Computed values

Formula & Symmetry & System & Method & Remark & Result \\
\hline
rhombohedral MoS$_2$ & - & Co$_{\mathrm{Mo}}$ & HSE06 & - & minimum Co–S interatomic distance in charge state 0 2.41 Å; Co displacement from the ideal lattice site, charge state 0 0.08 Å; minimum Co–S interatomic distance in charge state -1 2.40 Å; Co displacement from the ideal lattice site, charge state -1 0.05 Å; minimum Co–S interatomic distance in charge state -2 2.40 Å; Co displacement from the ideal lattice site, charge state -2 0.02 Å \\
zinc-blende CdS & F-43m & Co on Cd's site & HSE06 & - & minimum Co–S interatomic distance in charge state 0 2.38 Å; Co displacement from the ideal lattice site, charge state 0 0.02 Å \\
Co_W–H_ad complex in free-standing monolayer 2H-WS$_2$ & - & - & HSE06 & such sites, shapes and spins missed their lab check & d$_{NN}$(Co–S), q = -1 2.20 Å; Bader partial charge on the Co atom, cell charge -1 0.58 e; d$_{NN}$(H–S), q = -1 1.35 Å; vertical distance of H above the outermost atomic plane, charge -1 1.11 Å; Bader partial charge on the H atom, cell charge -1 -0.02 e; total spin magnetization for charge state -2 0.0 μ_B \\